PBEsol predicts that NaScS2 (R-3m) ([11-20] axis strained uniaxially by +3%) has a static dielectric constant ε0 of 16.3.

r2SCAN-L predicts that Ir2Co7Ni (P3m1) (at p = 10 GPa) has an electronic density of states near the Fermi level (within about 0.2 eV) of 0.928 states/eV per atom, a spin polarisation of the electronic states near the Fermi level of -27.59 % and a maximum spin magnetic moment on a single atom of 1.725 μB.